Relaxed structures from a DFT study of these cases:
- N on O's site with added H near the interface of amorphous Al2O3 on amorphous InGaZnO4
- N on O's site near the interface of amorphous Al2O3 on amorphous InGaZnO4

They can include metastable forms and reference structures, such as a clean host or a free molecule. Learned potentials proposed many of the starting structures, and made any amorphous part.

A periodic cell (Al52Ga20HIn20NO157Zn20, charge +5, net moment 1 μB), relaxed in HSE06:
271
Lattice="11 0 0 0 11 0 0 0 25.6374" pbc="T T T"
O 0.531 10.116 0.126
O 7.491 9.307 0.223
In 2.5 3.861 0.33
In 9.456 9.762 0.259
Zn 3.437 0.639 0.68
Zn 6.248 10.606 0.75
O 5.91 7.142 0.96
In 3.594 7.44 1.01
O 5.726 3.072 1.101
Ga 5.598 5.062 1.053
O 3.787 5.344 1.114
O 1.468 7.819 1.121
O 9.128 4.173 1.226
In 0.174 6.255 1.336
O 10.804 1.179 1.499
Zn 10.774 3.113 1.531
O 3.43 9.877 1.491
O 2.82 2.231 1.649
Zn 1.558 9.668 1.82
O 0.765 4.545 2.385
O 9.348 6.711 2.417
O 5.772 0.211 2.474
O 8.972 10.28 2.461
Ga 5.989 2.082 2.583
Zn 8.334 4.809 2.836
O 6.364 5.227 2.815
H 9.166 9.407 2.844
O 4.199 7.686 2.991
Ga 10.493 0.39 3.115
O 7.651 1.867 3.322
In 6.251 7.318 3.27
O 0.472 9.822 3.371
In 4.238 9.833 3.436
Ga 2.912 2.082 3.458
N 9.392 7.525 3.469
O 1.203 6.874 3.737
O 4.708 2.624 3.838
Ga 1.499 4.946 4.034
O 3.025 0.376 4.093
In 7.39 10.846 4.086
O 8.31 7.447 4.186
Ga 0.137 8.252 4.255
O 6.107 9.198 4.297
Zn 5.07 4.807 4.428
O 10.4 1.504 4.504
O 1.812 3.078 4.483
Zn 3.005 7.192 4.508
O 8.872 4.46 4.618
O 3.239 5.288 4.79
Zn 7.891 2.699 5.036
O 3.394 8.868 5.302
Zn 10.486 3.377 5.391
O 5.984 6.579 5.439
O 8.875 10.175 5.437
Ga 5.217 2.189 5.626
O 6.228 3.756 5.625
O 6.571 0.952 5.722
O 0.644 4.894 5.766
Zn 2.91 10.828 5.935
In 7.717 5.462 6.028
O 10.883 8.309 6.03
In 5.197 8.401 6.332
In 10.074 0.624 6.391
In 2.381 3.723 6.47
O 3.707 1.959 6.601
O 9.113 2.529 6.577
Zn 0.133 6.396 6.823
In 8.942 8.576 6.834
O 1.035 10.72 6.853
O 4.615 10.436 6.998
O 9.171 6.489 7.213
O 7.008 8.797 7.526
O 0.906 2.675 7.568
In 6.638 10.94 7.602
O 1.567 7.308 7.709
Ga 0.935 9.033 7.748
O 3.885 4.207 7.823
O 7.349 4.617 7.92
O 8.691 0.364 8.086
Zn 5.512 5.069 8.08
Zn 1.635 1.002 8.229
In 8.072 2.628 8.403
O 4.494 8.18 8.402
O 6.103 1.852 8.505
Ga 4.31 2.498 8.532
O 10.21 9.027 8.627
Ga 4.037 10.093 8.733
Zn 8.675 5.588 9.053
Zn 2.843 7.336 9.067
O 2.239 9.587 9.123
O 3.377 0.972 9.168
In 0.237 3.103 9.578
O 9.326 3.788 9.575
In 6.28 8.12 9.633
O 5.76 10.279 9.602
O 5.682 6.072 9.675
O 0.336 0.964 9.785
In 9.565 10.961 9.983
O 1.935 3.975 10.124
O 8.18 7.19 10.129
Ga 9.957 7.892 10.158
O 4.606 3.314 10.309
O 10.996 6.468 10.295
Zn 6.167 1.106 10.488
O 8.117 1.44 10.48
Zn 2.178 10.86 10.688
O 3.17 6.606 10.784
Ga 4.579 5.152 10.876
Ga 3.022 2.913 11.255
O 9.823 9.368 11.285
In 1.326 5.485 11.533
O 2.222 1.414 11.829
In 8.964 2.75 11.859
O 3.172 9.588 11.906
O 10.864 3.633 11.97
Zn 7.482 6.298 11.977
O 5.736 8.61 11.955
Ga 4.192 7.568 12.065
O 5.284 1.232 12.18
O 3.219 4.424 12.291
O 5.42 6.047 12.317
O 8.061 4.547 12.408
Zn 4.878 10.396 12.523
O 10.101 1.121 12.816
Ga 0.916 1.299 13.121
O 8.2 7.806 13.128
Ga 9.745 8.912 13.082
O 0.491 8.219 13.364
Ga 2.17 9.148 13.423
O 0.688 5.526 13.544
O 3.186 7.452 13.543
Ga 5.948 2.016 13.681
Al 10.928 3.976 13.739
Zn 4.372 4.912 13.705
O 7.81 2.204 13.75
Ga 6.617 8.474 13.771
O 1.378 10.765 14.002
O 5.883 3.795 14.055
Al 7.716 4.12 14.098
O 6.183 10.228 14.09
O 1.018 2.712 14.265
Al 0.624 6.906 14.575
O 9.446 9.907 14.566
In 9.276 1.016 14.816
O 9.47 3.953 14.775
O 7.414 5.618 15.076
O 3.056 9.292 15.145
O 5.738 7.678 15.268
O 5.296 1.478 15.359
O 4.122 5.782 15.433
Al 3.588 7.572 15.379
O 10.168 7.201 15.495
O 1.921 6.773 15.713
Al 1.884 10.471 15.733
Al 6.137 10.96 15.697
O 3.058 3.467 15.799
Al 5.819 5.791 15.937
Al 9.831 8.937 16
Al 1.352 2.581 16.06
Al 2.436 5.093 16.147
Al 8.639 6.483 16.055
O 7.79 0.306 16.227
O 2.195 1.062 16.291
O 10.504 1.925 16.324
Al 4.587 2.815 16.386
O 0.682 4.294 16.426
O 8.223 8.236 16.406
O 0.406 9.663 16.423
Al 9.839 3.612 16.653
O 5.735 4.152 16.808
O 5.519 9.797 16.85
Al 6.543 8.286 16.964
O 8.072 2.809 17.173
O 8.912 5.155 17.207
O 3.904 7.728 17.289
O 6.633 6.46 17.428
Al 7.295 4.303 17.627
O 2.667 10.206 17.687
Al 7.906 1.173 17.762
Al 4.143 9.363 17.848
O 4.26 1.951 17.875
O 2.574 5.264 17.891
Al 2.599 1.085 18.122
O 1.488 2.548 18.118
Al 0.924 9.583 18.136
Al 2.738 6.918 18.363
O 10.245 3.493 18.55
Al 1.12 4.337 18.491
O 1.372 7.963 18.63
O 10.179 9.074 18.646
O 6.49 0.589 18.679
O 9.315 0.829 18.764
Al 10.878 1.82 18.771
O 6.775 8.554 18.751
O 0.822 0.2 18.91
O 0.1 5.74 18.954
Al 7.225 6.837 19.155
O 7.464 4.695 19.349
Al 9.452 5.038 19.272
Al 10.684 7.433 19.332
Al 5.059 1.522 19.398
O 8.938 6.813 19.404
O 4.562 9.374 19.636
Al 9.472 10.315 19.663
O 3.363 0.869 19.846
Al 6.393 10.02 19.777
O 3.537 6.768 19.925
O 1.932 4.26 20.255
O 5.867 2.842 20.399
O 5.999 6.423 20.379
O 7.989 10.18 20.543
O 0.419 1.919 20.55
Al 6.125 4.656 20.715
Al 4.873 7.794 20.709
Al 0.937 0.2 20.77
O 5.571 0.35 20.91
O 2.06 9.779 20.912
Al 3.742 10.472 20.928
Al 2.988 5.479 20.984
O 9.739 4.73 21.06
O 0.101 7.474 21.056
O 10.41 10.37 21.119
Al 1.367 3.064 21.409
O 6.195 8.772 21.539
Al 6.487 1.708 21.653
O 4.418 4.649 21.702
Al 0.164 5.772 21.823
Al 1.698 8.141 21.759
O 3.668 8.231 22.006
O 8.181 2.146 22.141
O 1.928 6.321 22.088
Al 7.641 9.519 22.125
Al 8.738 3.888 22.21
O 2.752 2.386 22.341
O 7.143 4.739 22.256
O 0.936 0.426 22.643
O 0.669 4.078 22.614
Al 4.149 3.314 22.834
Al 10.655 10.134 22.844
O 3.84 10.88 22.765
O 9.1 9.019 23.044
O 5.57 2.242 23.087
O 7.094 10.987 23.125
Al 2.467 0.879 23.25
O 0.798 8.8 23.287
O 10.322 6.033 23.378
Al 6.668 5.714 23.646
Al 4.197 8.022 23.629
Al 8.334 1.214 23.684
Al 5.351 10.825 23.676
Al 9.467 7.436 23.84
O 9.268 3.774 23.92
O 5.306 6.719 23.971
Al 10.996 4.357 24.189
O 7.782 6.997 24.208
O 9.815 0.35 24.275
O 5.389 9.178 24.352
O 4.056 3.422 24.599
O 2.888 8.06 24.762
O 2.162 0.935 24.932
O 7.499 1.991 25.036
Al 5.641 2.517 24.986
Al 1.129 8.451 25.013
O 6.628 4.603 25.059
Al 6.519 7.944 25.107
O 5.156 0.743 25.218
O 0.39 2.825 25.234
Al 0.438 1.007 25.392
Ga 8.212 3.657 25.417
O 1.017 5.266 25.352
O 10.29 7.865 25.368

A periodic cell (Al52Ga20HIn20NO157Zn20, charge +5, net moment 1 μB), relaxed in HSE06:
271
Lattice="11 0 0 0 11 0 0 0 25.6374" pbc="T T T"
O 0.445 10.183 0.245
In 2.489 3.872 0.278
O 7.48 9.296 0.262
Zn 3.375 0.642 0.64
In 9.432 9.71 0.595
Zn 6.222 10.597 0.751
Ga 5.571 5.038 1.045
O 5.898 7.117 0.981
In 3.534 7.429 1.026
O 5.702 3.042 1.091
O 3.763 5.338 1.096
O 9.12 4.246 1.173
O 1.436 7.891 1.172
O 10.441 1.393 1.28
Zn 10.854 3.277 1.342
In 0.143 6.313 1.359
O 3.388 9.92 1.538
O 2.75 2.225 1.62
Zn 1.505 9.765 1.918
O 0.755 4.583 2.383
O 9.29 6.704 2.446
O 5.918 0.166 2.546
Ga 6.043 2.041 2.55
O 8.951 10.444 2.566
Ga 9.495 1.225 2.812
Zn 8.3 4.716 2.826
O 6.33 5.162 2.816
O 4.167 7.66 2.99
O 7.819 2.093 3.132
In 6.223 7.236 3.241
H 10.42 9.988 3.226
Ga 2.904 2.032 3.418
O 0.327 9.66 3.432
In 4.227 9.792 3.456
N 9.367 7.378 3.585
O 4.738 2.529 3.787
O 1.225 6.813 3.756
Ga 1.516 4.901 4.033
O 2.998 0.328 4.072
In 7.449 10.518 4.094
O 8.24 7.393 4.236
Ga 0.074 8.075 4.328
O 6.037 9.064 4.335
O 10.268 1.624 4.403
O 1.835 3.04 4.461
Zn 5.073 4.748 4.467
Zn 3.01 7.154 4.537
O 8.829 4.45 4.627
O 3.249 5.245 4.796
Zn 7.882 2.634 5.07
O 3.374 8.837 5.334
Zn 10.433 3.411 5.373
O 5.939 6.49 5.492
O 6.649 0.885 5.562
Ga 5.225 2.08 5.573
O 6.226 3.652 5.618
O 8.871 10.097 5.552
O 0.654 4.851 5.777
Zn 2.924 10.828 5.936
In 7.709 5.44 6.051
O 10.893 8.232 6.099
In 10.105 0.612 6.288
In 5.178 8.331 6.361
O 3.714 1.865 6.548
In 2.386 3.645 6.451
O 9.13 2.494 6.596
O 1.024 10.697 6.821
Zn 0.16 6.318 6.902
In 8.97 8.514 6.941
O 4.683 10.406 6.97
O 9.19 6.421 7.258
O 7.012 8.735 7.543
In 6.7 10.896 7.543
O 0.93 2.622 7.578
O 1.595 7.269 7.737
Ga 0.952 8.997 7.729
O 3.911 4.127 7.772
O 7.344 4.569 7.931
O 8.719 0.334 8.074
Zn 5.504 5.039 8.074
Zn 1.633 0.939 8.237
O 6.128 1.796 8.443
In 8.095 2.587 8.418
O 4.492 8.177 8.424
Ga 4.348 2.453 8.511
O 10.243 8.996 8.666
Ga 4.073 10.093 8.714
Zn 8.662 5.547 9.079
Zn 2.853 7.333 9.099
O 2.254 9.602 9.082
O 3.404 0.949 9.15
In 0.263 3.071 9.58
O 9.348 3.756 9.587
In 6.29 8.104 9.645
O 5.792 10.26 9.59
O 5.678 6.058 9.656
O 0.36 0.931 9.808
In 9.581 10.932 9.969
O 1.957 3.956 10.12
O 8.192 7.164 10.146
Ga 9.973 7.864 10.199
O 4.637 3.298 10.282
O 0.02 6.448 10.313
Zn 6.195 1.051 10.477
O 8.133 1.423 10.474
Zn 2.18 10.845 10.685
O 3.183 6.588 10.801
Ga 4.602 5.135 10.877
Ga 3.059 2.891 11.235
O 9.82 9.357 11.299
In 1.343 5.453 11.543
O 2.243 1.407 11.825
In 8.98 2.741 11.857
O 3.17 9.583 11.898
O 10.884 3.628 11.979
Zn 7.499 6.296 12.002
O 5.74 8.607 11.96
Ga 4.206 7.553 12.074
O 5.298 1.224 12.164
O 3.252 4.398 12.28
O 5.439 6.038 12.315
O 8.078 4.541 12.408
Zn 4.87 10.395 12.525
O 10.112 1.122 12.821
Ga 0.929 1.305 13.115
O 8.204 7.811 13.144
Ga 9.749 8.921 13.099
O 0.493 8.221 13.37
Ga 2.174 9.147 13.422
O 3.193 7.455 13.545
O 0.702 5.523 13.555
Ga 5.956 2.01 13.67
O 7.817 2.2 13.746
Zn 4.376 4.903 13.712
Al 10.935 3.977 13.75
Ga 6.621 8.483 13.777
O 5.892 3.79 14.045
O 1.387 10.769 13.995
Al 7.722 4.116 14.098
O 6.181 10.236 14.089
O 1.019 2.709 14.272
Al 0.623 6.91 14.581
O 9.447 9.916 14.58
In 9.285 1.025 14.823
O 9.471 3.953 14.779
O 7.415 5.621 15.072
O 3.064 9.3 15.14
O 5.738 7.686 15.269
O 5.292 1.485 15.35
O 4.123 5.789 15.43
Al 3.59 7.581 15.381
O 10.168 7.21 15.503
O 1.924 6.786 15.715
Al 1.891 10.48 15.729
Al 6.136 10.971 15.696
O 3.058 3.48 15.796
Al 5.819 5.8 15.935
Al 9.832 8.947 16.017
Al 1.354 2.593 16.067
Al 2.432 5.105 16.148
Al 8.635 6.495 16.054
O 7.787 0.322 16.227
O 2.196 1.071 16.288
O 10.504 1.936 16.34
Al 4.586 2.823 16.381
O 0.679 4.309 16.417
O 8.218 8.246 16.405
O 0.414 9.674 16.417
Al 9.84 3.627 16.657
O 5.734 4.16 16.802
O 5.517 9.807 16.849
Al 6.538 8.296 16.965
O 8.07 2.826 17.177
O 8.911 5.17 17.209
O 3.904 7.739 17.291
O 6.63 6.468 17.427
Al 7.29 4.319 17.627
O 2.668 10.218 17.686
Al 7.899 1.189 17.762
O 4.256 1.962 17.87
O 2.569 5.281 17.89
Al 4.143 9.374 17.85
Al 2.594 1.098 18.121
O 1.487 2.566 18.109
Al 0.925 9.601 18.131
Al 2.734 6.934 18.367
Al 1.125 4.352 18.504
O 10.246 3.516 18.55
O 1.363 7.978 18.623
O 10.171 9.095 18.626
O 6.482 0.606 18.677
O 9.308 0.844 18.762
Al 10.872 1.836 18.758
O 6.763 8.565 18.75
O 0.822 0.219 18.901
O 0.106 5.756 18.988
Al 7.215 6.849 19.157
O 7.452 4.716 19.35
Al 9.447 5.06 19.27
Al 10.679 7.459 19.33
Al 5.051 1.539 19.396
O 8.933 6.834 19.387
O 4.553 9.388 19.64
Al 9.46 10.328 19.659
O 3.356 0.889 19.844
Al 6.38 10.034 19.774
O 3.531 6.788 19.93
O 1.952 4.266 20.247
O 5.851 2.86 20.404
O 5.991 6.443 20.386
O 0.41 1.945 20.535
O 7.975 10.19 20.537
Al 6.111 4.675 20.718
Al 4.858 7.811 20.725
Al 0.922 0.22 20.764
O 5.56 0.365 20.905
O 2.052 9.797 20.91
Al 3.732 10.493 20.928
Al 2.973 5.504 20.991
O 9.707 4.772 21.063
O 0.08 7.529 21.057
O 10.398 10.387 21.111
Al 1.355 3.087 21.404
O 6.177 8.789 21.549
Al 6.478 1.718 21.651
O 4.405 4.672 21.711
Al 0.135 5.828 21.806
Al 1.674 8.183 21.781
O 3.656 8.25 22.03
O 8.166 2.166 22.14
O 1.905 6.361 22.076
Al 7.631 9.528 22.121
Al 8.719 3.907 22.205
O 7.122 4.755 22.262
O 2.731 2.407 22.35
O 0.929 0.453 22.606
O 0.659 4.143 22.577
Al 4.142 3.32 22.822
O 3.832 10.9 22.77
Al 10.616 10.179 22.852
O 9.081 9.031 23.027
O 5.556 2.241 23.084
O 7.079 10.997 23.12
Al 2.445 0.889 23.244
O 0.774 8.858 23.33
O 10.325 6.102 23.383
Al 8.332 1.211 23.671
Al 6.644 5.732 23.651
Al 4.172 8.043 23.658
Al 5.343 10.831 23.679
O 9.278 3.822 23.906
Al 9.447 7.49 23.876
O 5.283 6.736 23.994
O 9.839 0.401 24.194
Al 0 4.448 24.151
O 7.767 7.002 24.229
O 5.376 9.191 24.383
O 4.049 3.419 24.587
O 2.856 8.098 24.793
O 2.077 0.87 24.916
O 7.498 2.008 25.018
Al 5.638 2.518 24.974
O 6.595 4.596 25.048
O 0.493 2.887 25.119
Al 6.506 7.944 25.133
Al 1.092 8.531 25.066
O 5.14 0.744 25.232
Al 0.317 1.044 25.302
Ga 8.205 3.682 25.382
O 0.987 5.32 25.377
O 10.261 7.9 25.425

A periodic cell (Al52Ga20HIn20NO157Zn20, charge +4), relaxed in HSE06:
271
Lattice="11 0 0 0 11 0 0 0 25.6374" pbc="T T T"
O 0.539 10.123 0.137
O 7.486 9.335 0.158
In 2.483 3.868 0.361
In 9.459 9.764 0.438
Zn 3.446 0.628 0.685
Zn 6.33 10.666 0.757
O 5.898 7.149 0.949
In 3.591 7.454 1.016
O 5.716 3.086 1.102
Ga 5.596 5.08 1.063
O 3.782 5.354 1.126
O 1.465 7.825 1.136
O 9.137 4.18 1.24
In 0.173 6.259 1.369
O 10.846 1.178 1.508
O 3.423 9.864 1.495
Zn 10.761 3.096 1.553
O 2.84 2.223 1.658
Zn 1.55 9.68 1.843
O 0.808 4.519 2.37
O 9.351 6.735 2.378
O 8.923 10.312 2.431
O 5.752 0.229 2.457
Ga 5.98 2.1 2.587
Zn 8.383 4.921 2.844
O 6.37 5.237 2.823
H 9.035 8.591 2.944
O 4.207 7.681 3.003
Ga 10.388 0.318 3.076
O 7.64 1.882 3.302
In 6.26 7.316 3.314
N 9.304 7.696 3.396
O 0.485 9.817 3.4
In 4.257 9.835 3.424
Ga 2.903 2.068 3.463
O 1.17 6.85 3.743
O 4.697 2.638 3.842
Ga 1.499 4.931 4.033
In 7.451 10.816 3.991
O 3.061 0.373 4.113
O 8.273 7.363 4.241
Ga 0.088 8.237 4.239
O 6.104 9.212 4.305
Zn 5.076 4.79 4.425
O 10.379 1.464 4.473
O 1.8 3.057 4.497
Zn 2.981 7.188 4.485
O 8.909 4.427 4.604
O 3.239 5.279 4.787
Zn 7.918 2.684 5.011
Zn 10.522 3.329 5.344
O 3.388 8.846 5.307
O 5.977 6.556 5.494
O 8.853 10.151 5.458
Ga 5.244 2.168 5.607
O 6.25 3.745 5.619
O 6.592 0.926 5.677
O 0.651 4.874 5.769
Zn 2.882 10.757 5.916
In 7.762 5.453 5.993
O 10.89 8.289 6.031
In 5.198 8.399 6.324
In 10.067 0.599 6.359
In 2.408 3.735 6.467
O 3.749 1.993 6.618
O 9.141 2.518 6.567
Zn 0.143 6.381 6.808
In 8.933 8.54 6.803
O 1.033 10.707 6.848
O 4.612 10.439 6.986
O 9.188 6.472 7.227
O 7.011 8.788 7.53
O 0.942 2.671 7.566
In 6.65 10.936 7.557
O 1.558 7.297 7.726
Ga 0.924 9.02 7.741
O 3.885 4.241 7.845
O 7.369 4.609 7.898
Zn 5.535 5.089 8.006
O 8.691 0.373 8.079
Zn 1.655 0.991 8.21
In 8.084 2.622 8.377
O 4.49 8.188 8.397
O 6.117 1.844 8.497
Ga 4.327 2.509 8.513
O 10.202 9.023 8.626
Ga 4.044 10.102 8.725
Zn 8.674 5.578 9.043
Zn 2.851 7.339 9.06
O 2.241 9.593 9.111
O 3.389 0.978 9.169
In 0.247 3.093 9.545
O 9.332 3.772 9.577
O 5.69 6.072 9.633
In 6.289 8.118 9.6
O 5.769 10.273 9.594
O 0.349 0.955 9.779
In 9.573 10.952 9.959
O 1.932 3.97 10.123
O 8.182 7.181 10.13
Ga 9.958 7.888 10.153
O 4.612 3.315 10.304
O 10.996 6.468 10.315
Zn 6.182 1.093 10.469
O 8.131 1.425 10.488
Zn 2.174 10.869 10.674
Ga 4.589 5.156 10.834
O 3.178 6.603 10.776
Ga 3.03 2.914 11.245
O 9.826 9.368 11.281
In 1.326 5.471 11.534
O 2.233 1.416 11.833
In 8.977 2.754 11.844
O 3.169 9.596 11.901
O 10.872 3.639 11.98
Zn 7.491 6.301 11.965
O 5.735 8.612 11.966
Ga 4.197 7.563 12.056
O 5.3 1.231 12.169
O 3.215 4.424 12.286
O 5.427 6.041 12.287
O 8.07 4.55 12.403
Zn 4.881 10.399 12.508
O 10.111 1.131 12.825
Ga 0.926 1.307 13.123
O 8.202 7.81 13.129
Ga 9.747 8.917 13.075
O 0.495 8.228 13.37
Ga 2.176 9.157 13.421
O 3.195 7.459 13.539
O 0.691 5.529 13.551
Ga 5.954 2.017 13.673
O 7.815 2.209 13.749
Al 10.931 3.979 13.746
Zn 4.381 4.918 13.684
Ga 6.617 8.481 13.766
O 5.887 3.798 14.048
O 1.384 10.773 14.008
Al 7.722 4.122 14.091
O 6.188 10.236 14.091
O 1.024 2.718 14.273
Al 0.627 6.912 14.576
O 9.447 9.912 14.56
In 9.28 1.023 14.815
O 9.471 3.958 14.779
O 7.415 5.623 15.068
O 3.053 9.293 15.148
O 5.737 7.682 15.264
O 5.3 1.484 15.357
O 4.124 5.781 15.423
Al 3.592 7.574 15.375
O 10.169 7.206 15.496
O 1.926 6.776 15.711
Al 1.884 10.473 15.741
Al 6.142 10.966 15.697
O 3.059 3.469 15.808
Al 5.821 5.791 15.931
Al 9.829 8.943 15.993
Al 1.352 2.586 16.067
Al 2.437 5.096 16.147
Al 8.638 6.487 16.052
O 7.796 0.311 16.228
O 2.194 1.066 16.299
O 10.504 1.932 16.325
Al 4.589 2.816 16.39
O 0.682 4.299 16.427
O 8.223 8.241 16.404
O 0.4 9.672 16.43
Al 9.839 3.617 16.657
O 5.737 4.154 16.805
O 5.516 9.8 16.843
Al 6.541 8.29 16.962
O 8.071 2.811 17.179
O 8.908 5.158 17.203
O 3.905 7.731 17.287
O 6.633 6.464 17.422
Al 7.295 4.306 17.629
O 2.663 10.21 17.687
Al 7.907 1.174 17.768
Al 4.142 9.368 17.846
O 4.263 1.955 17.88
O 2.573 5.27 17.891
Al 2.597 1.092 18.132
O 1.487 2.557 18.123
Al 0.92 9.593 18.146
Al 2.735 6.925 18.363
Al 1.117 4.347 18.497
O 10.243 3.5 18.555
O 1.367 7.968 18.621
O 6.488 0.588 18.674
O 6.77 8.556 18.746
O 10.181 9.086 18.663
O 9.318 0.837 18.768
Al 10.879 1.829 18.785
O 0.825 0.211 18.919
O 0.092 5.749 18.944
Al 7.219 6.84 19.155
O 7.462 4.705 19.349
Al 9.449 5.046 19.284
Al 10.681 7.44 19.335
Al 5.064 1.524 19.406
O 8.933 6.82 19.403
O 4.554 9.38 19.631
Al 9.475 10.328 19.68
O 3.362 0.876 19.848
Al 6.388 10.017 19.787
O 3.528 6.775 19.926
O 1.917 4.276 20.263
O 5.875 2.844 20.404
O 5.99 6.426 20.374
O 7.985 10.197 20.542
O 0.418 1.932 20.558
Al 6.12 4.659 20.725
Al 4.865 7.8 20.709
Al 0.933 0.211 20.79
O 5.565 0.359 20.905
O 2.054 9.787 20.91
Al 3.738 10.479 20.934
Al 2.978 5.492 20.992
O 9.733 4.74 21.07
O 0.104 7.478 21.053
O 10.405 10.39 21.138
Al 1.355 3.082 21.425
O 6.195 8.787 21.507
Al 6.484 1.708 21.675
O 4.407 4.656 21.697
Al 0.154 5.792 21.849
Al 1.685 8.16 21.775
O 3.666 8.246 22.005
O 1.926 6.336 22.103
Al 7.636 9.529 22.124
O 8.181 2.153 22.16
Al 8.735 3.896 22.229
O 2.745 2.407 22.348
O 7.141 4.749 22.258
O 0.943 0.439 22.647
O 0.657 4.099 22.629
Al 4.14 3.336 22.849
O 3.841 10.902 22.764
Al 10.636 10.159 22.877
O 9.089 9.021 23.019
O 7.073 0.003 23.112
O 5.567 2.278 23.092
Al 2.469 0.898 23.26
O 0.788 8.818 23.293
O 10.309 6.063 23.393
Al 4.175 7.999 23.631
Al 8.336 1.206 23.701
Al 6.666 5.716 23.657
Al 5.34 10.812 23.693
O 9.261 3.797 23.937
O 5.282 6.695 23.947
Al 9.45 7.469 23.865
Al 10.99 4.369 24.213
O 7.766 7.008 24.21
O 9.82 0.352 24.27
O 5.369 9.16 24.327
O 4.04 3.433 24.611
O 2.868 8.055 24.761
O 2.168 0.942 24.941
O 7.497 1.992 25.047
Al 5.631 2.531 24.992
Al 1.108 8.465 25.029
O 6.629 4.606 25.066
Al 6.513 7.964 25.109
O 5.162 0.747 25.218
O 0.393 2.833 25.239
Al 0.439 1.005 25.405
Ga 8.21 3.659 25.442
O 1.008 5.283 25.367
O 10.278 7.9 25.382
